Vac_O–N_O in monoclinic hafnium oxide (charge 0, spin 1/2, on the O site with 4 Hf at a mean 2.20 Å and the O site with 3 Hf at a mean 2.08 Å, about C1 symmetry, nucleus: Hf with 7 O at 2.05 to 2.25 Å, 3.37 Å from the atom with the most spin) was studied in DD-PBE0 on HSE06 geometries, where its ∫(ρ↑ − ρ↓) dV over the atom's Voronoi cell equals 0.005 electrons.
Within DD-PBE0 on HSE06 geometries, Zn on Si's site next to Zn on Si's site in diamond cubic Si in Fd-3m (charge 0, spin 1, about D3d symmetry, nucleus: Si with 4 Si at 2.36 Å, 2.36 Å from the atom with the most spin, mean of 6 alike) (remark: the ground state is unsure; probably depends on the cell's size) is found to have a ∫(ρ↑ − ρ↓) dV over the atom's Voronoi cell of 0.010 electrons.
Within r²SCAN on HSE06 geometries, N on C's site next to a vacancy of Si in 3C-SiC in F-43m (3C polytype, charge 0, spin 3/2, about C3v symmetry, nucleus: Si with 4 C at 1.88 to 1.89 Å, 4.6 Å from the atom with the most spin, mean of 3 alike) (remark: a state with opposed spins is lower; not HSE06's ground state) is found to have a ∫(ρ↑ − ρ↓) dV over the atom's Voronoi cell of 0.007 electrons.
Within DD-PBE0 on HSE06 geometries, As on N's site in β-Si3N4 in P63/m (charge -1, spin 1/2, on the N site with 3 Si at a mean 1.74 Å, about C1 symmetry, nucleus: Si with 3 N at 1.75 to 1.77 Å, 1 As at 2.25 Å and 1 Si at 2.44 Å, with the most spin) (remark: this charge is never the stable one) is found to have a ∫(ρ↑ − ρ↓) dV over the atom's Voronoi cell of 0.331 electrons.